Crystal & Case & Method & Calculated band gap E_g [eV] \\
\hline
TiMo₂ & slab model of the (110) surface, approximately 11 Å thick, with Al on the outermost Ti sites & HSE12s+SOC & 0.00 \\